Computed values

Calculations on Ga2CuPSeS (C2221) with DFT-PBEsol yield a vL (polycrystal) of 5.253 km/s, a transverse acoustic velocity vT in polycrystalline form of 2.842 km/s and an elastic-constant Debye temperature TD of 348.4 K.

Calculations on NbTaBa2O6 (Fm-3m) with SevenNet-l3i5 (machine-learned potential) yield a vL (polycrystal) of 5.993 km/s, a transverse acoustic velocity vT in polycrystalline form of 3.183 km/s and an elastic-constant Debye temperature TD of 436.6 K.

Calculations on half-Heusler TiRhSb (F-43m) with PET-MAD-S 1.6 (machine-learned potential) yield a vL (polycrystal) of 5.362 km/s, a transverse acoustic velocity vT in polycrystalline form of 2.844 km/s and an elastic-constant Debye temperature TD of 355.1 K.

With DFT-PBEsol, we obtain for Ag3Cu3Sc4 (Amm2) a vL (polycrystal) of 4.673 km/s, a transverse acoustic velocity vT in polycrystalline form of 2.247 km/s and an elastic-constant Debye temperature TD of 292.3 K.

Calculations on YFeGe2 (R-3m) with DFT-PBEsol (remark: not the ground state) yield a vL (polycrystal) of 4.722 km/s, a transverse acoustic velocity vT in polycrystalline form of 2.400 km/s and an elastic-constant Debye temperature TD of 311.1 K.

Calculations on Sn3SiGe (Imm2) with PET-OMAD-S (machine-learned potential) yield a vL (polycrystal) of 3.883 km/s, a transverse acoustic velocity vT in polycrystalline form of 2.062 km/s and an elastic-constant Debye temperature TD of 224.2 K.

With MACE-MPA-0 (machine-learned potential), we obtain for TiRuFeAl (F-43m) a vL (polycrystal) of 6.970 km/s, a transverse acoustic velocity vT in polycrystalline form of 3.978 km/s and an elastic-constant Debye temperature TD of 554.0 K.

With DFT-PBEsol, we obtain for LuYH2O2S2 (Pm) a vL (polycrystal) of 4.849 km/s, a transverse acoustic velocity vT in polycrystalline form of 2.538 km/s and an elastic-constant Debye temperature TD of 345.6 K.

With DFT-PBEsol, we obtain for CoIr2Ru (P4/mmm) a vL (polycrystal) of 5.923 km/s, a transverse acoustic velocity vT in polycrystalline form of 3.490 km/s and an elastic-constant Debye temperature TD of 490.0 K.

With DFT-PBEsol, we obtain for AuAg3Ta6 (Amm2) (remark: doubtful: it relaxed to a cell whose proportions differ from the given one's by over 8%) a vL (polycrystal) of 4.302 km/s, a transverse acoustic velocity vT in polycrystalline form of 2.167 km/s and an elastic-constant Debye temperature TD of 280.4 K.

Calculations on HgAg3Nb6 (Amm2) with DFT-PBEsol yield a vL (polycrystal) of 4.848 km/s, a transverse acoustic velocity vT in polycrystalline form of 2.434 km/s and an elastic-constant Debye temperature TD of 313.1 K.

With DFT-PBEsol, we obtain for W12MoNb2Ta (Fmmm) a vL (polycrystal) of 5.204 km/s, a transverse acoustic velocity vT in polycrystalline form of 2.756 km/s and an elastic-constant Debye temperature TD of 364.4 K.

With DFT-PBEsol, we obtain for Pd4La3SrAs4 (C2/m) a vL (polycrystal) of 4.349 km/s, a transverse acoustic velocity vT in polycrystalline form of 2.250 km/s and an elastic-constant Debye temperature TD of 267.9 K.

With SevenNet-0 (machine-learned potential), we obtain for TaMn2Si (Fm-3m) a vL (polycrystal) of 5.235 km/s, a transverse acoustic velocity vT in polycrystalline form of 2.080 km/s and an elastic-constant Debye temperature TD of 301.3 K.

Calculations on NbTaTi4P2 (Amm2) with DFT-PBEsol yield a vL (polycrystal) of 6.516 km/s, a transverse acoustic velocity vT in polycrystalline form of 3.604 km/s and an elastic-constant Debye temperature TD of 483.4 K.

Calculations on ThNiPb (F-43m) with SevenNet-l3i5 (machine-learned potential) yield a vL (polycrystal) of 3.711 km/s, a transverse acoustic velocity vT in polycrystalline form of 1.722 km/s and an elastic-constant Debye temperature TD of 198.9 K.